Simulation summary

SiP2O7 in P21/c by r2SCAN+rVV10 -> calculated band gap Eg 6.36 eV
FeCo5Ga2 in No. 139 by r2SCAN meta-GGA -> B0 180 GPa
MgAs2O6 in No. 162 by HSE06 hybrid DFT -> modulus of elasticity (HSE06) 223 GPa, HSE06 shear modulus G 89 GPa, bulk modulus K at the HSE06 level 152 GPa, specific modulus of elasticity 44.5 GPa cm³/g
AuGaSe2 in No. 9 by r2SCAN+rVV10 -> volume per atom 23.8 Å³/atom
Sc5Se2 in No. 15 by r2SCAN meta-GGA -> B0 69 GPa
InVO4 in No. 2 by r2SCAN meta-GGA -> magnetic moment per atom 0.00 μB/atom
K2RuO4 in No. 62 by r2SCAN meta-GGA -> largest local moment 0.79 μB, saturation magnetisation μ_0M_s 0.00 T, min(E_non-FM) − EFM -4 meV per magnetic atom
BiFeO in C2/m, (001) surface by r2SCAN meta-GGA -> surface energy 0.31 J/m^2